## trigonal Hf3 N6 Nb2 Ta1 (space group P3m1), Zr replacing Hf (site 1 of 3), 1 in 12
MACE-MPA-0 (machine-learned potential) results
substitution energy: 0.20 eV

## orthorhombic Ga4 In2 P3 Sb3 (space group Pmm2), Zn replacing Ga (next to 4 Sb), 1 in 8
revPBE results
remark: doubtful: it includes the strain energy of another functional's geometry
substitution energy: 0.27 eV

## monoclinic Al3 Ga1 In2 N6 (space group Cm), Zn replacing In (site 1 of 2), 1 in 6
DFT-LDA results
remark: doubtful: it includes the strain energy of another functional's geometry
substitution energy: 1.09 eV

## orthorhombic Mo2 Re1 S8 Ta1 (space group Pmm2), Br replacing S (next to 1 Mo and 2 Ta), 1 in 16
PET-OMAD-S (machine-learned potential) results
remark: doubtful: it includes the strain energy of another functional's geometry
substitution energy: 0.11 eV

## cubic Cd1 Na2 Pb1 (space group F-43m), Sn replacing Cd, 1 in 8
DFT (PBEsol) results
substitution energy: 0.29 eV

## trigonal ordered AlP0.5As0.5 (space group P3m1), Sn replacing Al (next to 3 As and 1 P), 1 in 18
PET-OMat-S (machine-learned potential) results
substitution energy: 1.37 eV

## cubic Ca1 Fe4 Ta1 (space group F-43m), Ti replacing Ta, 1 in 4
PET-OMat-S (machine-learned potential) results
substitution energy: -0.40 eV

## tetragonal Ag1 Al1 Ni1 (space group I4mm), Zn replacing Ni, 1 in 9
DFT (PBE) results
substitution energy: 0.64 eV

## MgSnO2 (space group Pm), Ga substituting for Mg (site 2 of 3), 1 in 6
PET-OMat-S+D3(BJ) (machine-learned potential) results
remark: doubtful: it relaxed to a cell whose proportions differ from the given one's by over 8%
substitution energy: 2.75 eV

## tetragonal ordered Hf0.5Zr0.5SiS (space group P4mm), Sn replacing Zr, 1 in 4
DFT (PBEsol) results
remark: doubtful
substitution energy: 4.84 eV

## orthorhombic Al1 As1 Ga2 Sb2 (space group Imm2), Si replacing Al, 1 in 5
DFT (PBEsol) results
substitution energy: 1.47 eV

## triclinic Al1 Ga2 Sb3 (space group P1), Zn replacing Ga (site 2 of 4), 1 in 8
DFT (PBE) results
substitution energy: 0.41 eV

## BiSbSe2Te, P substituting for Te in a sheet, 1 in 7
DFT (PBEsol) results
substitution energy: 1.24 eV

## rhombohedral ordered Mg0.5Cd0.5SnO3 (space group R3), Sb replacing Cd, 1 in 4
DFT (PBE) results
remark: doubtful: it includes the strain energy of another functional's geometry
substitution energy: 1.73 eV

## RuCo3GeSi3 (space group R3), Pd substituting for Ru, 1 in 4
DFT (r2SCAN) results
remark: doubtful: it includes the strain energy of another functional's geometry
substitution energy: 0.83 eV

## Sc2InN3 (space group P-3m1), Ti substituting for Sc (site 1 of 2), 1 in 12
DFT (PBE) results
remark: doubtful
substitution energy: 0.65 eV

## thortveitite (scandium disilicate) (space group C2/m), Sb replacing Si, 1 in 6
DFT (PBE) results
remark: doubtful
substitution energy: 6.96 eV

## hexagonal zirconium trichloride (space group P6_3/mcm), Hf replacing Zr, 1 in 6
MACE-MPA-0 (machine-learned potential) results
remark: doubtful: it includes the strain energy of another functional's geometry
substitution energy: 0.15 eV

## cubic ruthenium(IV) oxide (space group Pa-3), Cl replacing O, 1 in 16
DFT-LDA results
remark: doubtful: it includes the strain energy of another functional's geometry
substitution energy: 3.13 eV

## trigonal ordered GaTe0.5Se0.25S0.25 (space group P3m1), Sn replacing Ga (site 4 of 4), 1 in 16
PBE+D3(BJ) results
substitution energy: 1.06 eV

## YPtSb (space group F-43m), Pb substituting for Sb, 1 in 8
PET-OMat-S+D3(BJ) (machine-learned potential) results
substitution energy: 1.12 eV

## tetragonal niobium phosphide (space group I4_1md), As replacing P, under -2% of biaxial strain in the (001) plane, 1 in 18
DFT-LDA results
remark: doubtful: it includes the strain energy of another functional's geometry
substitution energy: 0.81 eV

## triclinic As2 In3 Sb1 (space group P1), Si replacing In (site 6 of 6), 1 in 12
DFT (PBEsol) results
remark: doubtful
substitution energy: 0.86 eV

## trigonal Al1 C1 Ta1 Ti1 (space group P-3m1), Ga replacing Al, 1 in 8
PET-MAD-S 1.6 (machine-learned potential) results
substitution energy: -0.09 eV